r²SCAN predicts that substitutional N on the O site in amorphous In-Ga-O (In:Ga = 1:5) (charge 0, with N bonded to Ga at 1.89 Å, Ga at 1.91 Å, Ga at 2.11 Å) (remark: a learned potential made the glass) has an AIM charge q(N) of that atom of -1.15 e.